Na4SmDy3S8 (R-3m) / r2SCAN shifted to the HSE06 gap / long-wavelength refractive index: 2.22 / high-frequency dielectric constant: 4.95 / refractive index at 589 nm: 2.33 / zero-frequency electronic birefringence Δn(0): 0.118 / birefringence (λ = 589 nm): 0.147 / Abbe number: 15